Calculated properties

[HSE06 hybrid DFT] YLuNi2In4 in Amm2: calculated band gap = 0.00 eV
[evGW0@r2SCAN] Ag2Al2S3Te in C2, -0.8% uniaxial strain along [001]: calculated band gap = 2.91 eV